Crystal & Space group & System & Method & Remark & Result \\
\hline
CoCu2 & P-3m1 & - & LDA & - & density of states within about 0.2 eV of the Fermi energy 0.826 states/eV per atom; average vF 3.704 10⁵ m/s; spin polarization P close to the Fermi level -53.37 %; largest on-site spin moment 1.417 μ_B; E_MCA (positive: easy axis, negative: easy plane) 0.015 meV/atom; uniaxial magnetocrystalline anisotropy constant Ku (positive for easy axis) 0.212 MJ/m³ \\
BaHg2P2 & P-3m1 & - & WC & - & density of states within about 0.2 eV of the Fermi energy 0.070 states/eV per atom \\
Ba2CaRuSe6 & I4/m & - & LDA & - & density of states within about 0.2 eV of the Fermi energy 0.774 states/eV per atom; spin polarization P close to the Fermi level -10.81 %; largest on-site spin moment 0.180 μ_B \\
Hf2IrAl5 & C2/m & - & v2-sregTM & - & density of states within about 0.2 eV of the Fermi energy 0.434 states/eV per atom \\
YCoGa5 & P4/mmm & +1.5% biaxial strain in the (001) plane & r2SCAN & - & density of states within about 0.2 eV of the Fermi energy 0.259 states/eV per atom; strain energy Es 4.062 meV/atom; average in-plane stress (tensile positive) 2.715 GPa \\
TiMoN2 & P63/mmc & +2.25% shear strain between [1-100] and [0001] & r2SCAN & - & density of states within about 0.2 eV of the Fermi energy 0.425 states/eV per atom; strain energy Es 3.450 meV/atom; tangential stress 4.959 GPa \\
Ti2MoPt & P4/mmm & - & HSE06 & - & density of states within about 0.2 eV of the Fermi energy 0.474 states/eV per atom \\
Pt2Pb3 & P-3m1 & - & r2SCAN+SOC & - & density of states within about 0.2 eV of the Fermi energy 0.467 states/eV per atom \\
monoclinic NiCo2Se4 & - & - & PBEsol & - & density of states within about 0.2 eV of the Fermi energy 0.645 states/eV per atom \\
MgLaCu2Sb2 & P-3m1 & - & HSE06 & - & density of states within about 0.2 eV of the Fermi energy 0.261 states/eV per atom \\
Ti4AlC2Te & P-6m2 & on the lattice of Ti4AlC2Se & PBEsol & - & density of states within about 0.2 eV of the Fermi energy 0.291 states/eV per atom \\
Ba2In6Cd & P-3m1 & - & OFR2 & - & density of states within about 0.2 eV of the Fermi energy 0.506 states/eV per atom \\
cubic vanadium nitride & - & at p = 16 GPa & rSCAN & - & density of states within about 0.2 eV of the Fermi energy 0.752 states/eV per atom; average vF 4.743 10⁵ m/s \\
Ba2LuWO6 & C2/m & at the lattice parameters of Ca2LuWO6 & OFR2 & - & density of states within about 0.2 eV of the Fermi energy 0.237 states/eV per atom \\
Ca2RuBiO6 & C2/m & - & PBEsol & - & density of states within about 0.2 eV of the Fermi energy 0.267 states/eV per atom; spin polarization P close to the Fermi level -30.46 %; largest on-site spin moment 1.801 μ_B \\
PdPt & Amm2 & at the lattice parameters of NiPt & PBEsol & - & density of states within about 0.2 eV of the Fermi energy 1.740 states/eV per atom \\
Nb3Ir2 & P4/mmm & on the lattice of V3Ir2 & LDA & doubtful & density of states within about 0.2 eV of the Fermi energy 0.773 states/eV per atom \\
La2Pd4Pt2Ga & C2/m & - & LDA & - & density of states within about 0.2 eV of the Fermi energy 0.385 states/eV per atom \\
CrPt6Pb & P4/mmm & - & PBEsol+SOC & - & density of states within about 0.2 eV of the Fermi energy 0.990 states/eV per atom; largest on-site spin moment 2.637 μ_B; max. abs. orbital moment on a single atom 0.196 μ_B \\
Hf2Ga3 & Cmcm & - & SOGGA & - & density of states within about 0.2 eV of the Fermi energy 0.351 states/eV per atom \\
Ta5W4Mo & P4/mmm & - & r2SCAN & - & density of states within about 0.2 eV of the Fermi energy 0.696 states/eV per atom \\
V2Ru3Ir3 & R-3m & +1.8% shear deformation between [0001] and [11-20] & PBEsol & - & density of states within about 0.2 eV of the Fermi energy 0.771 states/eV per atom; strain energy Es 2.262 meV/atom; tangential stress 2.971 GPa \\
Pt2Mo-type VNi2 & Immm & +3% shear deformation between [010] and [100] & HSE06 & - & density of states within about 0.2 eV of the Fermi energy 0.600 states/eV per atom; average vF 5.032 10⁵ m/s; strain energy Es 3.958 meV/atom; tangential stress 3.818 GPa \\
Ta2Cd & I4/mmm & - & HSE06 & - & density of states within about 0.2 eV of the Fermi energy 0.776 states/eV per atom; average vF 4.299 10⁵ m/s \\